Relaxed structures from a DFT study of TiF4 adsorbed on Al-terminated γ-TiAl(110) precovered with 6.6 C2H5 per nm²

They can include metastable forms and reference structures, such as a clean host or a free molecule. Learned potentials proposed many of the starting structures, and made any amorphous part.

A slab (Al48C18F4H45Ti37), relaxed in rev-vdW-DF2 with the first 48 atoms held:
152
Lattice="12.1905 0 0 -4.0635 11.2331 0 0 0 27.5" pbc="T T F"
Al 0 1.404 6
Al 4.064 1.404 6
Al 8.127 1.404 6
Al 0 4.212 6
Al 4.064 4.212 6
Al 8.127 4.212 6
Al 0 7.021 6
Al 4.064 7.021 6
Al 8.127 7.021 6
Al 0 9.829 6
Al 4.064 9.829 6
Al 8.127 9.829 6
Ti 2.032 0 7.404
Ti 6.095 0 7.404
Ti 10.159 0 7.404
Ti 2.032 2.808 7.404
Ti 6.095 2.808 7.404
Ti 10.159 2.808 7.404
Ti -2.032 5.617 7.404
Ti 2.032 5.617 7.404
Ti 6.095 5.617 7.404
Ti -2.032 8.425 7.404
Ti 2.032 8.425 7.404
Ti 6.095 8.425 7.404
Al 0 1.404 8.808
Al 4.064 1.404 8.808
Al 8.127 1.404 8.808
Al 0 4.212 8.808
Al 4.064 4.212 8.808
Al 8.127 4.212 8.808
Al 0 7.021 8.808
Al 4.064 7.021 8.808
Al 8.127 7.021 8.808
Al 0 9.829 8.808
Al 4.064 9.829 8.808
Al 8.127 9.829 8.808
Ti 2.032 0 10.212
Ti 6.095 0 10.212
Ti 10.159 0 10.212
Ti 2.032 2.808 10.212
Ti 6.095 2.808 10.212
Ti 10.159 2.808 10.212
Ti -2.032 5.617 10.212
Ti 2.032 5.617 10.212
Ti 6.095 5.617 10.212
Ti -2.032 8.425 10.212
Ti 2.032 8.425 10.212
Ti 6.095 8.425 10.212
Al -0.008 1.387 11.634
Al 8.131 1.373 11.625
Al -0.008 4.231 11.583
Al 8.138 4.196 11.597
Al -0.012 7.043 11.599
Al 8.123 7.002 11.574
Al 4.088 9.833 11.642
Al 8.134 9.866 11.567
Al 4.067 1.417 11.735
Al 4.066 4.205 11.691
Al 4.07 6.972 11.665
Al -0.012 9.825 11.688
Ti 10.196 2.79 12.935
Ti 6.173 8.403 12.933
Ti 2.003 0.022 13.026
Ti 1.946 2.862 12.989
Ti 6.135 5.591 13.033
Ti -2.133 8.437 12.973
Ti 2.044 8.379 12.991
Ti 2.033 11.177 13.039
Ti 6.215 2.793 13.07
Ti 1.931 5.593 13.087
Ti 10.128 5.656 13.052
Ti 10.102 0.003 13.159
Al 8.095 9.845 14.212
Al -0.153 4.223 14.341
Al -0.023 7.168 14.314
Al 8.2 4.137 14.367
Al 8.041 7.038 14.366
Al 4.136 9.705 14.359
Al -0.047 1.418 14.557
Al 4.37 1.328 14.695
H 2.823 3.473 14.741
H -1.428 8.918 14.727
C 1.953 4.172 14.934
H 2.668 6.331 14.879
C -2.128 9.812 14.941
H -1.407 10.689 14.869
H 9.926 0.53 15.128
Al 7.148 1.508 15.142
Al 5.207 7.088 15.093
Al 5.599 4.204 15.291
Al 1.442 9.777 15.28
C 2.486 5.439 15.568
C 5.297 10.882 15.599
Ti -2.071 5.737 15.678
H 1.442 3.639 15.752
H 2.374 1.274 16.124
F 8.822 4.301 16.132
F -0.601 4.483 16.132
H 3.455 5.262 16.052
F -0.647 7.053 16.105
H 8.641 0.214 16.21
F 8.596 6.931 16.165
H 1.786 5.823 16.325
H 6.481 9.151 16.266
C 3.376 1.567 16.47
C -2.408 9.673 16.462
C 0.01 1.709 16.611
H 3.288 2.652 16.644
C 6.242 10.18 16.576
H 10.082 2.351 16.7
H 8.848 9.142 16.686
H 7.194 10.72 16.669
H 0.748 2.5 16.813
H 4.204 8.65 16.772
C 4.549 7.616 16.95
H 1.644 7.986 16.931
H -2.453 10.656 16.936
H -1.611 9.098 16.953
H 6.314 0.327 17.131
H 0.473 0.822 17.068
C 6.897 1.263 17.116
H 3.612 7.07 17.143
C 1.318 9.018 17.154
H 6.141 2.047 17.27
C 5.38 4.318 17.305
C 10.903 2.037 17.362
H 0.248 8.909 17.387
H 4.649 5.112 17.527
H 5.81 10.121 17.586
H 4.897 3.396 17.666
H -0.223 11.045 17.71
C 3.651 0.888 17.812
H 7.149 5.516 17.819
H 10.548 1.17 17.93
H 7.39 3.784 17.996
H 11.048 2.855 18.085
C 6.655 4.583 18.119
H 6.463 7.795 18.065
C 5.394 7.603 18.236
H 3.117 9.697 18.235
H 8.501 0.379 18.325
H 4.517 1.319 18.332
C 7.838 1.256 18.32
H 8.477 2.145 18.364
C 2.052 9.495 18.413
H 2.783 1.006 18.486
H 5.32 6.642 18.756
H 1.613 10.413 18.826
H 5.035 8.37 18.944
H 6.43 4.66 19.197
H 1.999 8.727 19.204
H 7.26 1.218 19.26

A slab (Al48C18F4H45Ti37), relaxed in rev-vdW-DF2 with the first 48 atoms held:
152
Lattice="12.1905 0 0 -4.0635 11.2331 0 0 0 27.5" pbc="T T F"
Al 0 1.404 6
Al 4.064 1.404 6
Al 8.127 1.404 6
Al 0 4.212 6
Al 4.064 4.212 6
Al 8.127 4.212 6
Al 0 7.021 6
Al 4.064 7.021 6
Al 8.127 7.021 6
Al 0 9.829 6
Al 4.064 9.829 6
Al 8.127 9.829 6
Ti 2.032 0 7.404
Ti 6.095 0 7.404
Ti 10.159 0 7.404
Ti 2.032 2.808 7.404
Ti 6.095 2.808 7.404
Ti 10.159 2.808 7.404
Ti -2.032 5.617 7.404
Ti 2.032 5.617 7.404
Ti 6.095 5.617 7.404
Ti -2.032 8.425 7.404
Ti 2.032 8.425 7.404
Ti 6.095 8.425 7.404
Al 0 1.404 8.808
Al 4.064 1.404 8.808
Al 8.127 1.404 8.808
Al 0 4.212 8.808
Al 4.064 4.212 8.808
Al 8.127 4.212 8.808
Al 0 7.021 8.808
Al 4.064 7.021 8.808
Al 8.127 7.021 8.808
Al 0 9.829 8.808
Al 4.064 9.829 8.808
Al 8.127 9.829 8.808
Ti 2.032 0 10.212
Ti 6.095 0 10.212
Ti 10.159 0 10.212
Ti 2.032 2.808 10.212
Ti 6.095 2.808 10.212
Ti 10.159 2.808 10.212
Ti -2.032 5.617 10.212
Ti 2.032 5.617 10.212
Ti 6.095 5.617 10.212
Ti -2.032 8.425 10.212
Ti 2.032 8.425 10.212
Ti 6.095 8.425 10.212
Al 0.011 1.438 11.638
Al 8.13 1.374 11.58
Al 0.014 4.236 11.623
Al 4.059 4.202 11.617
Al 8.137 4.221 11.616
Al -0.015 7.017 11.605
Al 8.145 7.036 11.637
Al -0.005 9.82 11.599
Al 8.138 9.816 11.586
Al 4.049 1.395 11.672
Al 4.045 7.016 11.675
Al 4.037 9.822 11.663
Ti 10.179 0.023 12.896
Ti 1.99 0.01 13.043
Ti 6.168 2.713 12.976
Ti 10.12 2.834 12.98
Ti 6.171 5.609 12.969
Ti 6.079 8.437 12.999
Ti 1.988 2.833 13.139
Ti 10.136 5.668 13.096
Ti -2.034 8.409 13.107
Ti 1.992 8.416 13.077
Ti 2.006 11.185 13.091
Ti 2.034 5.596 13.152
Al 4.411 4.183 14.236
Al 8.034 9.826 14.247
Al 8.24 1.351 14.259
Al -0.182 4.197 14.301
Al 0.048 7.028 14.278
Al -0.099 9.85 14.274
Al -0.027 1.348 14.579
Al 4.04 1.414 14.604
Al 7.953 4.172 14.646
Al 4.265 7.013 14.631
H 2.603 8.926 14.92
Al 7.135 7.149 15.041
H -2.559 7.941 15.036
C 1.856 9.789 15.025
H 2.496 10.737 15.026
H 9.656 6.106 15.056
C -1.869 7.032 15.097
Al 5.212 9.908 15.063
H 2.236 3.242 15.179
H 2.324 5.08 15.153
C 1.619 4.196 15.267
H 10.998 0.364 16.504
C 1.333 9.641 16.485
C 11.746 1.177 16.553
C 3.962 1.486 16.636
H 4.047 4.478 16.633
C 3.84 6.678 16.613
C -1.352 7.072 16.56
H 0.258 9.874 16.611
H 7.766 2.837 16.74
C 8.103 3.882 16.653
H 10.297 3.938 16.707
H 2.74 6.73 16.703
C 1.22 4.257 16.769
H -0.661 6.245 16.775
H -0.843 8.019 16.78
H 1.47 8.606 16.83
H 11.168 2.045 16.907
H 3.189 2.229 16.893
H 3.545 0.529 16.987
H 0.337 3.649 17.003
C 7.465 7.355 17.012
H 3.725 9.481 17.034
C 4.702 9.983 17.008
H 6.087 1.172 17.06
H 1.01 5.296 17.058
H -3.147 8.897 17.081
H 8.259 0.89 17.165
H 5.578 2.848 17.16
H 7.313 4.469 17.151
H 5.453 5.341 17.246
C 4.354 5.373 17.215
H 4.224 7.514 17.215
H 7.41 9.538 17.207
H 1.851 10.319 17.177
H -2.774 11.228 17.17
H -2.179 6.98 17.275
C 5.255 1.821 17.37
H 2.039 3.904 17.414
C 9.434 4.049 17.387
H 8.052 6.51 17.402
H 6.46 7.224 17.451
C 8.046 8.688 17.496
H 5.373 9.29 17.541
C 0.646 0.802 17.554
C 8.673 0.073 17.778
H 1.303 1.651 17.784
H 9.522 5.039 17.854
H 9.659 0.413 18.124
H 9.558 3.307 18.194
H 3.991 5.198 18.244
H 0.211 0.458 18.512
H 5.154 1.729 18.467
H 8.141 8.727 18.596
H 3.964 11.214 18.669
F -0.933 9.794 18.824
F 2.908 1.188 20.074
Ti -1.354 10.68 20.308
F -3.013 10.297 20.781
F -0.255 10.154 21.586

A slab (Al48C18F4H45Ti37), relaxed in rev-vdW-DF2 with the first 48 atoms held:
152
Lattice="12.1905 0 0 -4.0635 11.2331 0 0 0 27.5" pbc="T T F"
Al 0 1.404 6
Al 4.064 1.404 6
Al 8.127 1.404 6
Al 0 4.212 6
Al 4.064 4.212 6
Al 8.127 4.212 6
Al 0 7.021 6
Al 4.064 7.021 6
Al 8.127 7.021 6
Al 0 9.829 6
Al 4.064 9.829 6
Al 8.127 9.829 6
Ti 2.032 0 7.404
Ti 6.095 0 7.404
Ti 10.159 0 7.404
Ti 2.032 2.808 7.404
Ti 6.095 2.808 7.404
Ti 10.159 2.808 7.404
Ti -2.032 5.617 7.404
Ti 2.032 5.617 7.404
Ti 6.095 5.617 7.404
Ti -2.032 8.425 7.404
Ti 2.032 8.425 7.404
Ti 6.095 8.425 7.404
Al 0 1.404 8.808
Al 4.064 1.404 8.808
Al 8.127 1.404 8.808
Al 0 4.212 8.808
Al 4.064 4.212 8.808
Al 8.127 4.212 8.808
Al 0 7.021 8.808
Al 4.064 7.021 8.808
Al 8.127 7.021 8.808
Al 0 9.829 8.808
Al 4.064 9.829 8.808
Al 8.127 9.829 8.808
Ti 2.032 0 10.212
Ti 6.095 0 10.212
Ti 10.159 0 10.212
Ti 2.032 2.808 10.212
Ti 6.095 2.808 10.212
Ti 10.159 2.808 10.212
Ti -2.032 5.617 10.212
Ti 2.032 5.617 10.212
Ti 6.095 5.617 10.212
Ti -2.032 8.425 10.212
Ti 2.032 8.425 10.212
Ti 6.095 8.425 10.212
Al 8.122 7.009 11.545
Al 0.019 1.451 11.556
Al 8.115 4.121 11.647
Al 0.008 4.253 11.589
Al 4.063 7.077 11.636
Al -0.023 9.804 11.631
Al 4.057 9.841 11.623
Al 8.162 9.87 11.557
Al 8.121 1.346 11.725
Al 4.046 1.416 11.65
Al 4.055 4.23 11.661
Al -0.011 7.02 11.684
Ti 6.152 5.609 12.902
Ti -2.128 8.396 12.947
Ti 10.33 0.022 13.029
Ti 1.981 0.089 12.971
Ti 10.235 2.781 13.01
Ti 10.045 5.587 12.97
Ti 6.321 8.512 12.999
Ti 6.043 2.713 13.086
Ti 2.001 2.946 13.066
Ti 2.068 5.718 13.067
Ti 1.914 11.099 13.153
Ti 1.821 8.416 13.422
Al 4.206 9.803 14.245
Al 0.14 1.466 14.276
Al -0.156 4.381 14.253
Al 4.402 7.064 14.318
Al -0.441 9.799 14.335
Al 8.063 6.974 14.395
Al 7.929 4.181 14.62
Al 8.263 9.883 14.566
Al 3.933 1.405 14.659
H 9.664 0.521 14.883
C 10.322 1.445 14.911
H 9.579 2.301 14.865
H 2.426 3.464 14.99
Al 5.011 4.224 14.992
H 2.509 5.261 15.028
Al -1.124 7.03 15.028
C 1.768 4.396 15.061
H 2.048 7.453 15.154
Al 6.809 1.632 15.305
C 1.299 9.591 15.464
H 2.016 10.414 15.617
C 1.817 8.262 15.958
Ti 6.259 8.65 15.977
F 4.632 9.969 16.007
F 7.43 6.981 16.128
F 4.686 7.294 16.094
H 0.466 9.879 16.153
C 10.918 1.49 16.338
H 9.729 4.428 16.305
H -2.722 9.63 16.313
H -0.169 1.337 16.387
H 2.331 1.768 16.526
C 8.716 4.048 16.527
C 1.247 4.389 16.529
H 2.753 8.333 16.527
C 3.393 1.486 16.649
H 0.242 3.944 16.639
H 1.06 7.756 16.569
H 8.845 2.963 16.657
C 8.434 9.566 16.724
H 10.733 2.459 16.817
H 5.917 5.301 16.893
H 1.186 5.412 16.922
H 10.505 0.692 16.966
C 5.081 4.584 16.957
C -1.299 6.814 17.033
H -2.406 6.853 17.049
H 3.884 2.354 17.115
H 8.422 8.531 17.087
H 1.913 3.808 17.179
H -1.16 10.666 17.214
H 6.312 0.185 17.275
C 6.872 1.135 17.259
H 5.535 3.657 17.346
H -1.072 5.76 17.267
C 3.446 0.304 17.615
H 3.442 5.908 17.608
H 6.17 1.871 17.694
H 0.655 0.246 17.77
H 7.978 5.659 17.85
F 6.042 8.787 17.793
H 0.409 11.219 17.846
H 8.698 0.121 17.91
C 8.253 4.598 17.88
C 4.087 5.107 17.995
H -0.915 8.773 17.966
C 8.372 10.478 17.957
C 8.06 0.961 18.212
C -0.779 7.701 18.169
H 8.682 1.863 18.295
H 7.388 4.048 18.272
H 3.442 4.305 18.383
H 0.29 7.54 18.378
H 7.354 10.577 18.351
H 2.97 0.542 18.582
H 9.062 4.491 18.627
H -3.211 10.039 18.766
H 4.624 5.529 18.861
H -1.311 7.485 19.111
H 7.7 0.734 19.23

A slab (Al48C18F4H45Ti37), relaxed in rev-vdW-DF2 with the first 48 atoms held:
152
Lattice="12.1905 0 0 -4.0635 11.2331 0 0 0 27.5" pbc="T T F"
Al 0 1.404 6
Al 4.064 1.404 6
Al 8.127 1.404 6
Al 0 4.212 6
Al 4.064 4.212 6
Al 8.127 4.212 6
Al 0 7.021 6
Al 4.064 7.021 6
Al 8.127 7.021 6
Al 0 9.829 6
Al 4.064 9.829 6
Al 8.127 9.829 6
Ti 2.032 0 7.404
Ti 6.095 0 7.404
Ti 10.159 0 7.404
Ti 2.032 2.808 7.404
Ti 6.095 2.808 7.404
Ti 10.159 2.808 7.404
Ti -2.032 5.617 7.404
Ti 2.032 5.617 7.404
Ti 6.095 5.617 7.404
Ti -2.032 8.425 7.404
Ti 2.032 8.425 7.404
Ti 6.095 8.425 7.404
Al 0 1.404 8.808
Al 4.064 1.404 8.808
Al 8.127 1.404 8.808
Al 0 4.212 8.808
Al 4.064 4.212 8.808
Al 8.127 4.212 8.808
Al 0 7.021 8.808
Al 4.064 7.021 8.808
Al 8.127 7.021 8.808
Al 0 9.829 8.808
Al 4.064 9.829 8.808
Al 8.127 9.829 8.808
Ti 2.032 0 10.212
Ti 6.095 0 10.212
Ti 10.159 0 10.212
Ti 2.032 2.808 10.212
Ti 6.095 2.808 10.212
Ti 10.159 2.808 10.212
Ti -2.032 5.617 10.212
Ti 2.032 5.617 10.212
Ti 6.095 5.617 10.212
Ti -2.032 8.425 10.212
Ti 2.032 8.425 10.212
Ti 6.095 8.425 10.212
Al 8.13 7.003 11.541
Al 0.015 1.453 11.561
Al 8.119 4.119 11.643
Al 0.005 4.246 11.589
Al -0.019 9.814 11.621
Al 4.057 9.84 11.611
Al 8.165 9.868 11.553
Al 8.12 1.343 11.725
Al 4.051 1.417 11.657
Al 4.053 4.233 11.675
Al -0.014 7.02 11.674
Al 4.057 7.069 11.651
Ti 6.171 5.605 12.908
Ti -2.116 8.396 12.928
Ti 10.328 0.011 13.019
Ti 1.97 0.094 12.971
Ti 10.222 2.771 13.021
Ti 10.057 5.578 12.969
Ti 6.337 8.495 12.997
Ti 6.055 2.723 13.092
Ti 1.993 2.939 13.078
Ti 2.025 5.711 13.091
Ti 1.923 11.1 13.158
Ti 1.827 8.419 13.407
Al 4.238 9.764 14.214
Al 0.113 1.455 14.294
Al -0.164 4.342 14.261
Al 4.42 7.036 14.33
Al -0.435 9.812 14.302
Al 8.096 6.973 14.399
Al 3.903 1.401 14.634
Al 8.283 9.882 14.57
Al 7.975 4.202 14.65
H 9.598 0.503 14.828
C 10.275 1.411 14.914
H 9.536 2.275 14.859
Al -0.923 7.029 14.928
H 2.443 3.446 14.994
Al 5.025 4.238 14.988
C 1.762 4.364 15.069
H 2.479 5.247 15.06
H 2.106 7.542 15.172
Al 6.65 1.732 15.379
C 1.357 9.694 15.352
H 2.055 10.555 15.448
C 1.917 8.413 15.923
Ti 6.275 8.649 15.968
H 0.54 10.003 16.049
F 4.641 9.97 15.968
F 7.433 6.993 16.128
F 4.705 7.301 16.11
H 9.785 4.228 16.335
H -2.643 9.511 16.298
C 10.788 1.396 16.375
H -0.299 1.308 16.47
C 1.204 4.32 16.524
H 2.87 8.533 16.451
H 2.392 1.656 16.587
H 0.17 3.928 16.597
C 8.72 4.071 16.586
H 1.193 7.951 16.601
C 3.471 1.418 16.656
C 8.512 9.557 16.704
H 8.638 3.002 16.836
H 10.389 0.532 16.924
H 10.516 2.318 16.905
H 5.898 5.325 16.902
C -1.143 6.868 16.934
H -2.2 7.194 16.937
C 5.1 4.566 16.958
H 1.189 5.326 16.962
H 3.943 2.305 17.107
H -1.202 5.78 17.109
H 8.398 8.545 17.112
H 8.225 0.886 17.161
C 7.13 1.015 17.199
H 1.818 3.669 17.159
H 2.696 11.209 17.22
H 5.597 3.656 17.339
H -0.983 10.579 17.251
C 3.63 0.233 17.61
H 3.439 5.848 17.615
H 0.817 0.268 17.651
H 8.566 5.935 17.751
F 6.076 8.902 17.772
H 0.617 11.176 17.756
C 8.4 4.86 17.862
C -3.67 10.518 17.897
C 4.071 5.03 17.988
H -0.353 8.61 18.035
C -0.456 7.519 18.137
H 7.362 4.732 18.192
H 3.415 4.209 18.311
H 0.551 7.11 18.325
H 7.519 10.656 18.323
C 6.759 1.692 18.527
H 3.223 0.456 18.611
H 5.676 1.849 18.634
H 7.244 2.668 18.645
H 9.046 4.513 18.689
H -3.042 10.099 18.7
H 4.574 5.41 18.894
H -1.035 7.341 19.059
H 7.078 1.067 19.378

A slab (Al48C18F4H45Ti37), relaxed in rev-vdW-DF2 with the first 48 atoms held:
152
Lattice="12.1905 0 0 -4.0635 11.2331 0 0 0 27.5" pbc="T T F"
Al 0 1.404 6
Al 4.064 1.404 6
Al 8.127 1.404 6
Al 0 4.212 6
Al 4.064 4.212 6
Al 8.127 4.212 6
Al 0 7.021 6
Al 4.064 7.021 6
Al 8.127 7.021 6
Al 0 9.829 6
Al 4.064 9.829 6
Al 8.127 9.829 6
Ti 2.032 0 7.404
Ti 6.095 0 7.404
Ti 10.159 0 7.404
Ti 2.032 2.808 7.404
Ti 6.095 2.808 7.404
Ti 10.159 2.808 7.404
Ti -2.032 5.617 7.404
Ti 2.032 5.617 7.404
Ti 6.095 5.617 7.404
Ti -2.032 8.425 7.404
Ti 2.032 8.425 7.404
Ti 6.095 8.425 7.404
Al 0 1.404 8.808
Al 4.064 1.404 8.808
Al 8.127 1.404 8.808
Al 0 4.212 8.808
Al 4.064 4.212 8.808
Al 8.127 4.212 8.808
Al 0 7.021 8.808
Al 4.064 7.021 8.808
Al 8.127 7.021 8.808
Al 0 9.829 8.808
Al 4.064 9.829 8.808
Al 8.127 9.829 8.808
Ti 2.032 0 10.212
Ti 6.095 0 10.212
Ti 10.159 0 10.212
Ti 2.032 2.808 10.212
Ti 6.095 2.808 10.212
Ti 10.159 2.808 10.212
Ti -2.032 5.617 10.212
Ti 2.032 5.617 10.212
Ti 6.095 5.617 10.212
Ti -2.032 8.425 10.212
Ti 2.032 8.425 10.212
Ti 6.095 8.425 10.212
Al 0.012 1.438 11.638
Al 8.131 1.375 11.581
Al 0.015 4.237 11.625
Al 4.059 4.202 11.616
Al 8.139 4.222 11.617
Al -0.014 7.018 11.604
Al 8.145 7.036 11.637
Al -0.004 9.821 11.598
Al 8.137 9.816 11.586
Al 4.05 1.397 11.673
Al 4.046 7.016 11.676
Al 4.037 9.823 11.663
Ti 10.179 0.023 12.897
Ti 1.99 0.011 13.042
Ti 6.172 2.717 12.98
Ti 10.123 2.835 12.979
Ti 6.174 5.607 12.973
Ti 6.079 8.436 13
Ti 1.987 2.834 13.141
Ti -2.052 5.671 13.095
Ti -2.033 8.411 13.102
Ti 1.992 8.418 13.076
Ti 2.007 11.188 13.088
Ti 2.033 5.597 13.153
Al 4.399 4.183 14.228
Al 8.034 9.826 14.246
Al 8.241 1.351 14.26
Al -0.185 4.198 14.306
Al 0.048 7.032 14.277
Al -0.098 9.853 14.271
Al -0.033 1.348 14.582
Al 4.025 1.409 14.604
Al 4.259 7.013 14.631
Al 7.965 4.173 14.651
H 2.602 8.931 14.919
Al 7.126 7.151 15.048
H -2.568 7.944 15.025
C 1.857 9.796 15.021
H 2.501 10.743 15.017
H 9.665 6.111 15.065
C -1.869 7.043 15.093
Al 5.216 9.909 15.067
H 2.229 3.244 15.186
H 2.316 5.082 15.16
C 1.611 4.197 15.277
H 11.024 0.35 16.517
C 1.341 9.658 16.485
C -0.423 1.167 16.56
C 4.002 1.515 16.638
H 4.047 4.481 16.633
C 3.844 6.678 16.615
C -1.344 7.115 16.553
H 0.265 9.883 16.608
H 7.852 2.832 16.75
C 8.16 3.886 16.657
H 10.353 3.976 16.673
H 2.744 6.726 16.711
C 1.219 4.257 16.78
H -0.619 6.319 16.773
H -0.871 8.084 16.758
H 1.487 8.626 16.839
H 11.19 2.03 16.927
H 3.221 2.248 16.9
H 5.663 2.887 16.923
H 3.621 0.56 17.035
H 0.354 3.627 17.021
C 7.474 7.355 17.016
H -3.163 8.925 17.029
H 3.723 9.489 17.037
C 4.706 9.981 17.011
H 6.125 1.2 17.064
H 0.982 5.291 17.066
H -2.729 11.229 17.138
H 8.29 0.893 17.175
H 7.367 4.453 17.172
H 5.465 5.339 17.222
C 4.366 5.374 17.21
H 4.228 7.515 17.215
H 1.86 10.344 17.168
C 5.319 1.913 17.293
H -2.161 7.001 17.276
H 7.391 9.531 17.257
H 2.051 3.93 17.423
C 9.499 4.079 17.367
H 8.071 6.51 17.392
C 0.688 0.792 17.538
H 6.476 7.216 17.471
C 8.058 8.688 17.492
H 5.37 9.278 17.541
C 8.691 0.068 17.788
H 1.339 1.645 17.769
H 9.58 5.074 17.825
H 9.681 0.395 18.136
H 9.648 3.344 18.176
H 4.02 5.201 18.245
H 5.251 1.99 18.394
H 0.282 0.431 18.501
H 8.22 8.708 18.584
H 3.977 11.213 18.674
F -1.05 9.725 18.844
F 1.431 10.755 19.859
F 3.095 1.141 20.079
Ti -0.321 10.73 20.117
F -0.672 10.001 21.686

A slab (Al48C18H45Ti36), relaxed in rev-vdW-DF2 with the first 48 atoms held:
147
Lattice="12.1905 0 0 -4.0635 11.2331 0 0 0 27.5" pbc="T T F"
Al 0 1.404 6
Al 4.064 1.404 6
Al 8.127 1.404 6
Al 0 4.212 6
Al 4.064 4.212 6
Al 8.127 4.212 6
Al 0 7.021 6
Al 4.064 7.021 6
Al 8.127 7.021 6
Al 0 9.829 6
Al 4.064 9.829 6
Al 8.127 9.829 6
Ti 2.032 0 7.404
Ti 6.095 0 7.404
Ti 10.159 0 7.404
Ti 2.032 2.808 7.404
Ti 6.095 2.808 7.404
Ti 10.159 2.808 7.404
Ti -2.032 5.617 7.404
Ti 2.032 5.617 7.404
Ti 6.095 5.617 7.404
Ti -2.032 8.425 7.404
Ti 2.032 8.425 7.404
Ti 6.095 8.425 7.404
Al 0 1.404 8.808
Al 4.064 1.404 8.808
Al 8.127 1.404 8.808
Al 0 4.212 8.808
Al 4.064 4.212 8.808
Al 8.127 4.212 8.808
Al 0 7.021 8.808
Al 4.064 7.021 8.808
Al 8.127 7.021 8.808
Al 0 9.829 8.808
Al 4.064 9.829 8.808
Al 8.127 9.829 8.808
Ti 2.032 0 10.212
Ti 6.095 0 10.212
Ti 10.159 0 10.212
Ti 2.032 2.808 10.212
Ti 6.095 2.808 10.212
Ti 10.159 2.808 10.212
Ti -2.032 5.617 10.212
Ti 2.032 5.617 10.212
Ti 6.095 5.617 10.212
Ti -2.032 8.425 10.212
Ti 2.032 8.425 10.212
Ti 6.095 8.425 10.212
Al 8.14 6.997 11.548
Al 0.003 1.429 11.588
Al 8.121 4.148 11.646
Al 0.009 4.209 11.593
Al -0.007 7.016 11.639
Al 4.046 7.042 11.633
Al 0.006 9.834 11.602
Al 4.056 9.83 11.607
Al 8.15 9.864 11.595
Al 4.068 1.428 11.662
Al 8.115 1.355 11.709
Al 4.048 4.244 11.692
Ti 10.124 5.554 12.949
Ti -2.077 8.398 12.919
Ti 2.023 0.058 12.994
Ti 6.146 5.643 12.956
Ti 6.261 8.44 12.972
Ti 10.169 2.741 13.085
Ti 6.068 2.784 13.099
Ti 2.014 2.89 13.094
Ti 1.941 5.682 13.141
Ti 6.192 11.226 13.08
Ti 1.879 8.439 13.228
Ti 1.984 11.144 13.165
Al 4.203 7.028 14.247
Al 8.189 6.995 14.228
Al 4.213 9.703 14.186
Al 0.126 1.394 14.282
Al -0.142 4.238 14.265
Al -0.281 9.769 14.28
Al 4.004 1.417 14.637
Al 8.028 4.26 14.64
Al 8.258 9.784 14.644
Al -0.269 7.007 14.656
H 9.751 0.419 15.038
C 10.364 1.381 15.043
H 9.589 2.217 14.955
H 2.547 3.422 14.974
C 1.788 4.277 15.075
Al 5.111 4.309 15.069
H 2.404 5.24 15.064
Al 6.9 1.694 15.257
H 1.985 10.812 15.319
C 1.492 9.789 15.404
H 0.58 10.105 15.987
H 2.073 7.931 16.435
H 3.36 9.132 16.371
C 10.912 1.534 16.494
C 1.291 4.155 16.543
C 2.268 9.009 16.482
H -0.2 1.299 16.599
C -0.856 6.991 16.617
H -1.678 7.73 16.576
C 3.65 1.335 16.656
H 2.889 2.127 16.742
C 8.38 4.495 16.657
H 0.39 4.757 16.74
H -1.379 6.018 16.665
H 8.568 6.682 16.688
H 6.36 8.293 16.651
C 8.084 9.634 16.667
H -1.622 10.724 16.716
H 10.781 2.571 16.835
H 1.053 3.11 16.782
H 9.456 4.275 16.784
H 8.004 0.089 16.906
C 4.727 4.591 17.025
H 8.835 8.882 16.972
H 5.936 9.972 16.964
C 7.596 1.107 17.052
H 3.278 6.236 17.085
H 10.4 0.86 17.196
H 4.516 1.724 17.21
H 8.475 1.747 17.22
H 7.845 3.73 17.24
C 8.062 5.87 17.241
H 6.987 6.088 17.211
H 4.956 6.777 17.154
C 6.703 9.204 17.166
H -3.794 10.563 17.169
H 2.054 4.495 17.259
C 3.108 0.086 17.362
H 4.022 3.827 17.381
H 5.686 4.333 17.512
C 4.272 5.979 17.487
H 2.008 9.371 17.491
H -0.148 10.65 17.704
C -0.074 7.21 17.915
H 0.864 6.635 17.967
H 0.191 8.267 18.054
H 2.529 0.34 18.267
H 5.89 0.432 18.266
C 6.74 1.128 18.324
H 8.392 5.974 18.291
H 6.687 9.002 18.252
H 6.326 2.128 18.528
H 4.202 6.056 18.587
H -0.678 6.92 18.793
H 7.335 0.838 19.207
